Calculated properties

ωB97M-V//r2SCAN+rVV10 gives GaMe3 adsorbed on bare Ge(111), with adatoms and rest atoms (2×2) (coverage 0.60 per nm², reacted: split into GaC2H6 (on Ge) and CH3 (on Ge), 1 Ga-C bond opened) (remark: the same calculation in r2SCAN+rVV10 missed its lab check; other products may be lower) an E_ads for reactive adsorption from the gas phase (negative if exothermic) of -2.03 eV.
r²SCAN gives a Zn atom (bonded to 4 O; to 5 O without the defect; 3.19 Å from the defect) at interstitial H (charge -1; as a hydroxyl; nearest metals Zn at 2.4 Å, Zn at 2.4 Å, Zn at 2.5 Å, Zn at 2.6 Å and Zn at 2.6 Å) in amorphous In-Zn oxide (In:Zn = 1:5) (remark: such values missed their lab check; a learned potential made the glass; it may ionize in a larger cell; metals trap two of the electrons, and in HSE06 such forms are almost never as stable as charge +1; includes a lasting rearrangement of the glass) a C_Q(⁶⁷Zn) of -17.6 MHz and an electric field gradient asymmetry parameter of 0.80.
HSE06 predicts that polar o-Hf₀.₅Zr₀.₅O₂ co-doped with cation-site Al (6.25%) and anion-site F (3.12%) (mechanically free, single Hf₁₅Zr₁₅Al₂O₆₂F₂ SQS, monodomain, long axis as 1, polarization as 3, sign of P taken from the fluorite reference) (remark: not checked against measurements) has an elastic modulus C44 of 86 GPa, an elastic modulus C55 of 69 GPa and an elastic modulus C66 of 109 GPa.
r2SCAN+rVV10 predicts that 2H-MoTe₂ (space group P63/mmc) with Ru replacing 4.17% of the Mo atoms (5.4×10²⁰ cm⁻³) (bulk layered crystal, periodic array of neutral dopants, at the undoped r2SCAN+rVV10 lattice, site symmetry mm2) (remark: not checked against measurements; another form is close in energy, and other methods may prefer it) has a c-axis strain εc for an unconstrained cell of -0.118 %, a basal-plane strain upon cell relaxation of 0.100 %, a linear lattice strain per unit dopant concentration of 0.51 Å3 and a theoretical lattice-strain contribution to the doping-induced band gap change of -0.009 eV.
HISS gives interstitial gallium near the interface between amorphous SiO₂ and amorphous InGaZnO₄ in model 2 (2.3 Å into the amorphous SiO2 from interface 2, bonded to 5 O at charge +3, bonded to 1 O at charge +1, Fermi level at the VBM of amorphous InGaZnO4, against α-Ga) (remark: one site in one model; its depth differs with its charge; a hybrid's energy for a metal is a doubtful reference; not checked against measurements) a formation energy, charge state +2 of -4.82 eV.
HSE06 gives La(Hf)-F(O) in monoclinic hafnium dioxide [P2₁/c, #14] (charge -1, spin 1/2, on the O site with 3 Hf at a mean 2.08 Å, about C1 symmetry, nucleus: Hf with 7 O at 2.05 to 2.23 Å, 3.36 Å from the atom with the most spin) (remark: hardly checked against measurements for such a metal; this charge is never the stable one; the orbital term is left out, and may be large; the isotropic part lacks core polarization) a ¹⁷⁷Hf A-tensor eigenvalue of smallest magnitude of 16.2 MHz, a ¹⁷⁷Hf principal hyperfine coupling constant (middle by magnitude) of 18.7 MHz and a principal component of A(¹⁷⁷Hf) with the largest absolute value of 19.1 MHz.
HISS predicts that V(In)-Ga(In) in bixbyite indium sesquioxide [Ia3̄, #206] (6-fold O-coordinated In site (mean distance 2.18 Å) and 6-fold O-coordinated In site (mean distance 2.19 Å), total magnetic moment 1 μB for q = -2 and 0 μB for q = -3, metastable configuration for q = -2) (remark: one charge is never the lowest (negative U); such values missed their lab check) has an E_rel (q = -2, from the q = -3 geometry) of 1.25 eV, a SHR in charge state -2, from the geometry of charge state -3 of 39, an effective phonon energy at charge -2, -2/-3 configuration coordinate of 29 meV, an E_rel (q = -3, from the q = -2 geometry) of 1.34 eV, a SHR in charge state -3, from the geometry of charge state -2 of 37 and an effective phonon energy at charge -3, -2/-3 configuration coordinate of 33 meV.
harmonic transition-state theory on rev-vdW-DF2 gives the reaction MoCp(CO)2(NO)* → MoCp(CO)2* + NO* on Mo(321) precovered with 10.8 O per nm² (1.67 nm² surface supercell) (remark: this method missed its lab check on clean surfaces' barriers; may be too fast, as any rise to the separated fragments isn't counted) a base-10 logarithm of the forward reaction rate constant in s⁻¹ at 200 °C of 5.4, a base-10 logarithm of the forward reaction rate constant in s⁻¹ at 300 °C of 6.8, a base-10 logarithm of the forward reaction rate constant in s⁻¹ at 400 °C of 7.7 and a log10 of the reactive sticking probability at 300 °C, assuming no blocking by the layer of 0.0.
r2SCAN ΔSCF on r2SCAN+rVV10 geometries gives an O atom (in C9H22O4V; bonded to H and V; accepting 2 H bonds from O, donating an H bond to O) of the adsorbed product of the step O-H* + VO(OiPr)3 → O-V(OH)(OiPr)3* on α-cristobalite SiO₂(101) with 4.9 Q³ silanols/nm² (coverage = 0.61/nm2) (remark: not checked against measurements; the product may have lower forms) a core-level O 1s binding-energy shift (relative to O bonded to V in gaseous VO(OiPr)3) of 0.68 eV, an initial-state part of the O 1s shift (relative to O bonded to V in gaseous VO(OiPr)3) of 0.75 eV and a final-state (screening) part of the O 1s shift (relative to O bonded to V in gaseous VO(OiPr)3) of -0.07 eV.
RPBE on r2SCAN geometries gives Li substituting for Ru in amorphous Ru₇₀Ta₃₀ (arithmetic mean over sites) (remark: the same calculation in r2SCAN missed its lab check; a learned potential made the glass; only 2 sites gave a value; sites were chosen for an easy hop of the host's atom) a difference in vacancy-mediated diffusion activation energy from Ru self-diffusion, taken as barrier difference less vacancy binding energy of -0.43 eV.
rev-vdW-DF2 gives the reaction Co(tmeda)Cl2* → CoCl2* + tmeda* on Si-terminated CoSi2(111) precovered with 2.7 N(CH3)2 per nm² (1.49 nm² cell, tmeda: tetramethylethylenediamine) (remark: this method missed its lab check on clean surfaces' barriers; a bond is so stretched that an adsorbate may be little more than its pieces; includes a transfer of charge that depends on the cell, and is probably overstated; DFT didn't follow the whole path; further bonds break past the saddle) a reaction barrier measured from the adsorbed reactant of 0.75 eV.
rev-vdW-DF2 predicts that the reaction CCHC(CC)CC* → CCHCCC* + C2* on Al/Ru-terminated RuAl(110) (remark: not checked against measurements) has a reaction energy E_rxn, non-interacting separate adsorbates of 0.30 eV.